When the (010) surface of FeCoSi (Pnma) (3.7 Å film) is calculated with DFT (r2SCAN), the density of states within about 0.2 eV of the Fermi energy is 0.615 states/eV per atom, the spin polarization near E$_{F}$ is -52.46 % and the highest spin magnetic moment among all atomic sites is 2.778 μ_B.

We ran hybrid DFT (HSE06) on the (110) surface of NbNi2Zn3 (P4/mmm) (8.1 Å film) and found that its density of states within about 0.2 eV of the Fermi energy is 0.399 states/eV per atom.

When La$_{2}$AlSi(010) surface (Amm2) (6.7 Å thick film) is calculated with PBEsol+SOC, the density of states within about 0.2 eV of the Fermi energy is 1.253 states/eV per atom.

When a film, in (110) orientation, of CaLaZnIn (around 8 Å in thickness) is calculated with DFT (r2SCAN), the density of states within about 0.2 eV of the Fermi energy is 0.541 states/eV per atom.